We ran harmonic transition-state theory on rev-vdW-DF2 on Al$_{3}$Sc(111), Al/Sc-terminated: cyclo[CH(CH$_{3}$)CH$_{2}$CH$_{2}$CH$_{2}$CH$_{2}$]* → cyclo[C(CH$_{3}$)CH$_{2}$CH$_{2}$CH$_{2}$CH$_{2}$]* + H* (remark: this method missed its lab check on barriers) and found that its log₁₀ of the forward rate constant k$_{f}$ (s⁻¹) at 200 °C is 1.6, its log₁₀ of the forward rate constant k$_{f}$ (s⁻¹) at 300 °C is 3.4, its log₁₀ of the forward rate constant k$_{f}$ (s⁻¹) at 400 °C is 4.6, its log10 of the reverse rate constant in s⁻¹ at 300 °C, per site at unit coverages is 6.8 and its log10 of the reactive uptake coefficient per gas-surface collision at T = 300 °C is -8.4. We ran harmonic transition-state theory on rev-vdW-DF2 on the reaction tmm* → CH2C(CH)CH2* + H* on Ru(10-11) (tmm: trimethylenemethane) (remark: this method missed its lab check on barriers) and found that its log₁₀ of the forward rate constant k$_{f}$ (s⁻¹) at 200 °C is 9.1, its log₁₀ of the forward rate constant k$_{f}$ (s⁻¹) at 300 °C is 9.9, its log₁₀ of the forward rate constant k$_{f}$ (s⁻¹) at 400 °C is 10.4 and its log10 of the reverse rate constant in s⁻¹ at 300 °C, per site at unit coverages is 7.6. When the surface step Nb(CH$_{3}$)(ads) → Nb(ads) + CH$_{3}$(ads) on NbSi$_{2}$(10$\bar{1}$2) with Si termination is calculated with harmonic transition-state theory on optB88-vdW//rev-vdW-DF2 (remark: the same calculation in rev-vdW-DF2 missed its lab check on barriers; the saddle has no imaginary mode on a rigid slab; an earlier saddle may be higher; the saddle is mainly another motion than the bond's breaking), the log₁₀ of the forward rate constant k$_{f}$ (s⁻¹) at 200 °C is 5.7, the log₁₀ of the forward rate constant k$_{f}$ (s⁻¹) at 300 °C is 6.8 and the log₁₀ of the forward rate constant k$_{f}$ (s⁻¹) at 400 °C is 7.5. We ran harmonic transition-state theory on rev-vdW-DF2 on SiF$_{3}$I(ads) → SiF$_{3}$(ads) + I(ads) on Si-terminated tetragonal MoSi$_{2}$(112) (remark: this method missed its lab check on barriers) and found that its log₁₀ of the forward rate constant k$_{f}$ (s⁻¹) at 200 °C is 9.0, its log₁₀ of the forward rate constant k$_{f}$ (s⁻¹) at 300 °C is 9.6, its log₁₀ of the forward rate constant k$_{f}$ (s⁻¹) at 400 °C is 10.0, its log10 of the reverse rate constant in s⁻¹ at 300 °C, per site at unit coverages is -2.7 and its log10 of the reactive uptake coefficient per gas-surface collision at T = 300 °C is -3.7. We ran harmonic transition-state theory on RPBE//rev-vdW-DF2 on the dissociation of adsorbed CH$_{3}$CH$_{2}$OH into adsorbed CH$_{2}$CH$_{2}$OH and H on Rh(111) and found that its log₁₀ of the forward rate constant k$_{f}$ (s⁻¹) at 200 °C is 3.6, its log₁₀ of the forward rate constant k$_{f}$ (s⁻¹) at 300 °C is 5.1, its log₁₀ of the forward rate constant k$_{f}$ (s⁻¹) at 400 °C is 6.1, its log10 of the reverse rate constant in s⁻¹ at 300 °C, per site at unit coverages is 7.7 and its log10 of the reactive uptake coefficient per gas-surface collision at T = 300 °C is -12.1. When the formation of OH* and H* from H$_{2}$O* on the Mo(110) slab with Cp preadsorbed at a surface density of 2.3 nm⁻² (supercell area of 1.75 nm²) is calculated with harmonic transition-state theory on RPBE//rev-vdW-DF2, the log₁₀ of the forward rate constant k$_{f}$ (s⁻¹) at 200 °C is 9.7, the log₁₀ of the forward rate constant k$_{f}$ (s⁻¹) at 300 °C is 10.2, the log₁₀ of the forward rate constant k$_{f}$ (s⁻¹) at 400 °C is 10.6 and the log10 of the reverse rate constant in s⁻¹ at 300 °C, per site at unit coverages is 0.3. When the dissociation of adsorbed CH$_{2}$NH into adsorbed CHNH and H on Ir(111) is calculated with harmonic transition-state theory on rev-vdW-DF2 (remark: this method missed its lab check on barriers; the saddle has no imaginary mode on a rigid slab), the log₁₀ of the forward rate constant k$_{f}$ (s⁻¹) at 200 °C is 7.1, the log₁₀ of the forward rate constant k$_{f}$ (s⁻¹) at 300 °C is 8.3, the log₁₀ of the forward rate constant k$_{f}$ (s⁻¹) at 400 °C is 9.1, the log10 of the reverse rate constant in s⁻¹ at 300 °C, per site at unit coverages is 4.9 and the log10 of the reactive uptake coefficient per gas-surface collision at T = 300 °C is 0.0. When Ta(NH)Cl$_{2}$_ads → Ta(HCl)NCl_ads on TaN(10$\bar{1}$1) (ε phase, N surface termination) is calculated with harmonic transition-state theory on optB88-vdW//rev-vdW-DF2 (remark: the same calculation in rev-vdW-DF2 missed its lab check on barriers; only an estimate, as no saddle converged; further bonds break past the saddle), the log₁₀ of the forward rate constant k$_{f}$ (s⁻¹) at 200 °C is -12.8, the log₁₀ of the forward rate constant k$_{f}$ (s⁻¹) at 300 °C is -8.2, the log₁₀ of the forward rate constant k$_{f}$ (s⁻¹) at 400 °C is -4.9 and the base-10 logarithm of the reverse reaction rate constant in s⁻¹ at 300 °C is 11.5. We ran harmonic transition-state theory on optB88-vdW//rev-vdW-DF2 on the dissociation of adsorbed CHCO into adsorbed CHC and O on Pt(111) (remark: the same calculation in rev-vdW-DF2 missed its lab check on barriers) and found that its log₁₀ of the forward rate constant k$_{f}$ (s⁻¹) at 200 °C is -17.8, its log₁₀ of the forward rate constant k$_{f}$ (s⁻¹) at 300 °C is -12.4, its log₁₀ of the forward rate constant k$_{f}$ (s⁻¹) at 400 °C is -8.7 and its log10 of the reverse rate constant in s⁻¹ at 300 °C, per site at unit coverages is 2.2. When loss of one O atom from adsorbed HCO to the surface, forming CH* and O*, on Si-terminated TaSi$_{2}$(10$\bar{1}$2) is calculated with harmonic transition-state theory on optB88-vdW//rev-vdW-DF2 (remark: the same calculation in rev-vdW-DF2 missed its lab check on barriers), the log₁₀ of the forward rate constant k$_{f}$ (s⁻¹) at 200 °C is 11.3, the log₁₀ of the forward rate constant k$_{f}$ (s⁻¹) at 300 °C is 11.6 and the log₁₀ of the forward rate constant k$_{f}$ (s⁻¹) at 400 °C is 11.9. When the reaction CpH* → (Cp)* + H* on Si-terminated ZrSi2(021) (axes c < a < b) is calculated with harmonic transition-state theory on RPBE//rev-vdW-DF2, the log₁₀ of the forward rate constant k$_{f}$ (s⁻¹) at 200 °C is 5.6, the log₁₀ of the forward rate constant k$_{f}$ (s⁻¹) at 300 °C is 7.1, the log₁₀ of the forward rate constant k$_{f}$ (s⁻¹) at 400 °C is 8.1, the log10 of the reverse rate constant in s⁻¹ at 300 °C, per site at unit coverages is 4.4 and the log10 of the reactive uptake coefficient per gas-surface collision at T = 300 °C is -9.1. When CHCHCHCH(a) → CHCHCH(a) + CH(a), θ-CuAl$_{2}$(001), Al termination is calculated with harmonic transition-state theory on optB88-vdW//rev-vdW-DF2 (remark: the same calculation in rev-vdW-DF2 missed its lab check on barriers), the log₁₀ of the forward rate constant k$_{f}$ (s⁻¹) at 200 °C is 2.1, the log₁₀ of the forward rate constant k$_{f}$ (s⁻¹) at 300 °C is 4.1, the log₁₀ of the forward rate constant k$_{f}$ (s⁻¹) at 400 °C is 5.5 and the log10 of the reverse rate constant in s⁻¹ at 300 °C, per site at unit coverages is -3.2. We ran harmonic transition-state theory on r²SCAN+rVV10//rev-vdW-DF2 on the reaction Ni(CH2CHCH2)(Cp)* → Ni(CH2CHCH2)* + (Cp)* on Ni/Si-terminated NiSi(111) precovered with 2.6 Si per nm² (supercell area of 1.16 nm²) (remark: the same calculation in rev-vdW-DF2 missed its lab check on clean surfaces' barriers; DFT didn't follow the whole path; may be too fast, as any rise to the separated fragments isn't counted) and found that its log₁₀ of the forward rate constant k$_{f}$ (s⁻¹) at 200 °C is 3.3, its log₁₀ of the forward rate constant k$_{f}$ (s⁻¹) at 300 °C is 5.0, its log₁₀ of the forward rate constant k$_{f}$ (s⁻¹) at 400 °C is 6.3 and its log10 of the reactive uptake coefficient per gas-surface collision at T = 300 °C is 0.0. We ran harmonic transition-state theory on r²SCAN+rVV10//rev-vdW-DF2 on Al(CH$_{3}$)* + H* → Al* + CH$_{4}$* on Al/Co-terminated CoAl(110) (remark: the same calculation in rev-vdW-DF2 missed its lab check on barriers; a lower path, on which other bonds change too, may exist; the slab's lower magnetic state isn't used) and found that its 200 °C forward rate constant per site at unit coverages, log10(k/s⁻¹) is -10.4, its 300 °C forward rate constant per site at unit coverages, log10(k/s⁻¹) is -6.4, its 400 °C forward rate constant per site at unit coverages, log10(k/s⁻¹) is -3.6 and its log10 of the reverse rate constant in s⁻¹ at 300 °C, per site at unit coverages is 3.5. We ran harmonic transition-state theory on RPBE//rev-vdW-DF2 on the reaction EtCpH* → (EtCp)* + H* on Co/Si-terminated CoSi2(110) (EtCpH: 1-ethylcyclopentadiene) (remark: the reactant is unbound in this method, so this means little) and found that its log₁₀ of the forward rate constant k$_{f}$ (s⁻¹) at 200 °C is 5.8, its log₁₀ of the forward rate constant k$_{f}$ (s⁻¹) at 300 °C is 7.1 and its log₁₀ of the forward rate constant k$_{f}$ (s⁻¹) at 400 °C is 8.1. When the surface reaction Al(C$_{2}$H$_{5}$)$_{3}$(ads) + TaF$_{5}$(ads) → Al(C$_{2}$H$_{5}$)$_{3}$F(ads) + TaF$_{4}$(ads) on Al-terminated Al$_{3}$Ta(110) is calculated with harmonic transition-state theory on RPBE//rev-vdW-DF2 (remark: only an estimate, as no saddle converged; further bonds break past the saddle), the 200 °C forward rate constant per site at unit coverages, log10(k/s⁻¹) is 11.3, the 300 °C forward rate constant per site at unit coverages, log10(k/s⁻¹) is 11.6, the 400 °C forward rate constant per site at unit coverages, log10(k/s⁻¹) is 11.9 and the log10 of the reverse rate constant in s⁻¹ at 300 °C, per site at unit coverages is 3.4. When the reaction SiHCl* → SiCl* + H* on Cu(111) is calculated with harmonic transition-state theory on rev-vdW-DF2 (remark: this method missed its lab check on barriers), the log₁₀ of the forward rate constant k$_{f}$ (s⁻¹) at 200 °C is 11.1, the log₁₀ of the forward rate constant k$_{f}$ (s⁻¹) at 300 °C is 11.4, the log₁₀ of the forward rate constant k$_{f}$ (s⁻¹) at 400 °C is 11.6 and the log10 of the reverse rate constant in s⁻¹ at 300 °C, per site at unit coverages is 10.5. We ran harmonic transition-state theory on r²SCAN+rVV10//rev-vdW-DF2 on SiCl2CH2CHCH2_ad → SiClCH2CHCH2_ad + Cl_ad on δ-Ni2Si (100) (Ni-terminated, axes b < a < c) (remark: the same calculation in rev-vdW-DF2 missed its lab check on barriers) and found that its log₁₀ of the forward rate constant k$_{f}$ (s⁻¹) at 200 °C is 9.0, its log₁₀ of the forward rate constant k$_{f}$ (s⁻¹) at 300 °C is 9.7, its log₁₀ of the forward rate constant k$_{f}$ (s⁻¹) at 400 °C is 10.1 and its log10 of the reverse rate constant in s⁻¹ at 300 °C, per site at unit coverages is 9.7. When SiF$_{3}$I* dissociation to SiF$_{2}$I* + F* on Si-terminated IrSi(011) (cell axes ordered b < a < c) is calculated with harmonic transition-state theory on optB88-vdW//rev-vdW-DF2 (remark: the same calculation in rev-vdW-DF2 missed its lab check on barriers; the path may rise further; only an estimate, as no saddle converged; further bonds break past the saddle), the log₁₀ of the forward rate constant k$_{f}$ (s⁻¹) at 200 °C is 6.3, the log₁₀ of the forward rate constant k$_{f}$ (s⁻¹) at 300 °C is 7.4, the log₁₀ of the forward rate constant k$_{f}$ (s⁻¹) at 400 °C is 8.1, the log10 of the reverse rate constant in s⁻¹ at 300 °C, per site at unit coverages is -5.3 and the log10 of the reactive uptake coefficient per gas-surface collision at T = 300 °C is -4.7. We ran harmonic transition-state theory on r²SCAN+rVV10//rev-vdW-DF2 on the CH$_{3}$NH_ads → CH$_{3}$N_ads + H_ads step on the Ru/Si-terminated surface of CsCl-type RuSi(110) (remark: the same calculation in rev-vdW-DF2 missed its lab check on barriers) and found that its log₁₀ of the forward rate constant k$_{f}$ (s⁻¹) at 200 °C is 4.9, its log₁₀ of the forward rate constant k$_{f}$ (s⁻¹) at 300 °C is 6.3, its log₁₀ of the forward rate constant k$_{f}$ (s⁻¹) at 400 °C is 7.3 and its log10 of the reverse rate constant in s⁻¹ at 300 °C, per site at unit coverages is 3.0. When the surface reaction CH$_{2}$(ads) → CH(ads) + H(ads) on the Mo/N-terminated (001) plane of β-Mo$_{2}$N is calculated with harmonic transition-state theory on rev-vdW-DF2 (remark: this method missed its lab check on barriers), the log₁₀ of the forward rate constant k$_{f}$ (s⁻¹) at 200 °C is 12.5, the log₁₀ of the forward rate constant k$_{f}$ (s⁻¹) at 300 °C is 12.6, the log₁₀ of the forward rate constant k$_{f}$ (s⁻¹) at 400 °C is 12.6 and the log10 of the reverse rate constant in s⁻¹ at 300 °C, per site at unit coverages is 6.6. When the reaction Ni(CH3C(O)CC(CH3)O)* → Ni* + CH3C(O)CC(CH3)O* on Al/Ni-terminated NiAl(110) is calculated with harmonic transition-state theory on rev-vdW-DF2 (remark: this method missed its lab check on barriers; no saddle was found on the path), the log₁₀ of the forward rate constant k$_{f}$ (s⁻¹) at 200 °C is 9.3, the log₁₀ of the forward rate constant k$_{f}$ (s⁻¹) at 300 °C is 10.2, the log₁₀ of the forward rate constant k$_{f}$ (s⁻¹) at 400 °C is 10.8 and the log10 of the reverse rate constant in s⁻¹ at 300 °C, per site at unit coverages is 11.9. When the reaction N(CH3)2* → CH3NCH2* + H* on Si-terminated NiSi2(111) is calculated with harmonic transition-state theory on r²SCAN+rVV10//rev-vdW-DF2 (remark: the same calculation in rev-vdW-DF2 missed its lab check on barriers), the log₁₀ of the forward rate constant k$_{f}$ (s⁻¹) at 200 °C is 3.2, the log₁₀ of the forward rate constant k$_{f}$ (s⁻¹) at 300 °C is 4.8, the log₁₀ of the forward rate constant k$_{f}$ (s⁻¹) at 400 °C is 6.0 and the log10 of the reverse rate constant in s⁻¹ at 300 °C, per site at unit coverages is 9.5. When the reaction Ti(N(CH3)2)2Cl2* → Ti(N(CH3)2)Cl2* + N(CH3)2* on Al-terminated γ-TiAl(110) is calculated with harmonic transition-state theory on optB88-vdW//rev-vdW-DF2 (remark: the same calculation in rev-vdW-DF2 missed its lab check on barriers), the log₁₀ of the forward rate constant k$_{f}$ (s⁻¹) at 200 °C is 6.9, the log₁₀ of the forward rate constant k$_{f}$ (s⁻¹) at 300 °C is 8.1, the log₁₀ of the forward rate constant k$_{f}$ (s⁻¹) at 400 °C is 8.9, the log10 of the reverse rate constant in s⁻¹ at 300 °C, per site at unit coverages is 6.6 and the log10 of the reactive uptake coefficient per gas-surface collision at T = 300 °C is 0.0. When the elementary step Ni(acac)2* + O* → Ni(CH$_{3}$C(O)CHC(CH$_{2}$)O)(acac)* + OH* over Ni(111) (acac: acetylacetonate) is calculated with harmonic transition-state theory on rev-vdW-DF2 (remark: this method missed its lab check on barriers; the barrier may be too low, as DFT didn't follow the whole path), the 200 °C forward rate constant per site at unit coverages, log10(k/s⁻¹) is 5.6, the 300 °C forward rate constant per site at unit coverages, log10(k/s⁻¹) is 7.0, the 400 °C forward rate constant per site at unit coverages, log10(k/s⁻¹) is 8.0 and the log10 of the reverse rate constant in s⁻¹ at 300 °C, per site at unit coverages is 5.3. We ran harmonic transition-state theory on optB88-vdW//rev-vdW-DF2 on Al(C$_{2}$H$_{5}$)$_{3}$Cl* → Al(C$_{2}$H$_{5}$)$_{2}$Cl* + C$_{2}$H$_{5}$* on Al/Rh-terminated RhAl(110) (remark: the same calculation in rev-vdW-DF2 missed its lab check on barriers) and found that its log₁₀ of the forward rate constant k$_{f}$ (s⁻¹) at 200 °C is 10.7, its log₁₀ of the forward rate constant k$_{f}$ (s⁻¹) at 300 °C is 11.0, its log₁₀ of the forward rate constant k$_{f}$ (s⁻¹) at 400 °C is 11.1 and its log10 of the reverse rate constant in s⁻¹ at 300 °C, per site at unit coverages is 5.2. We ran harmonic transition-state theory on optB88-vdW//rev-vdW-DF2 on the reaction CpH* → (Cp)* + H* on Si-terminated PtSi(011) (axes b < a < c) (remark: the same calculation in rev-vdW-DF2 missed its lab check on barriers; a much lower path may exist) and found that its log₁₀ of the forward rate constant k$_{f}$ (s⁻¹) at 200 °C is -1.0, its log₁₀ of the forward rate constant k$_{f}$ (s⁻¹) at 300 °C is 1.5, its log₁₀ of the forward rate constant k$_{f}$ (s⁻¹) at 400 °C is 3.3, its log10 of the reverse rate constant in s⁻¹ at 300 °C, per site at unit coverages is 3.7 and its log10 of the reactive uptake coefficient per gas-surface collision at T = 300 °C is 0.0. When C$_{2}$H$_{5}$_ads → C$_{2}$H$_{4}$_ads + H_ads on silicon-terminated TiSi$_{2}$(111) with the C54 structure is calculated with harmonic transition-state theory on RPBE//rev-vdW-DF2, the log₁₀ of the forward rate constant k$_{f}$ (s⁻¹) at 200 °C is -1.9, the log₁₀ of the forward rate constant k$_{f}$ (s⁻¹) at 300 °C is 0.6, the log₁₀ of the forward rate constant k$_{f}$ (s⁻¹) at 400 °C is 2.3 and the log10 of the reverse rate constant in s⁻¹ at 300 °C, per site at unit coverages is 6.0.